First-principles data

Formula, System, Functional, Remark, Result
hydroxylated α-cristobalite SiO₂(101) surface with a single-silanol density of 4.9 OH/nm², "etch step (*CH2)SiF2(CH3) + HF(g) + H2O(g) → *CH3 + H2O(g) + SiF3(CH3)(g) (HF breaking the last Si-C back bond, with H2O as the proton's relay), 1.63 nm^2 surface supercell", HSE06-D3(BJ)//r²SCAN+rVV10, r2SCAN+rVV10 missed its lab check on barriers, activation barrier (from the adsorbed state) 2.10 eV; transition-state energy (relative to the separated reactants) 0.87 eV; reverse barrier (from the adsorbed products) 2.93 eV
H-terminated Ge(110) (one H per surface Ge atom), "etch step (*Ge)(*GeH)2GeH → the surface without it + GeH2(g) (GeH2 leaving, with its neighbour's H), supercell cross-section 1.36 nm²", rev-vdW-DF2//r²SCAN+rVV10, r2SCAN+rVV10 missed its lab check on barriers; for the first to leave a perfect terrace; the products lie above the transition state; the saddle covers only part of the step, "activation barrier 2.28 eV; overall barrier (largest rise from any state to a later one, desorption included) 3.90 eV"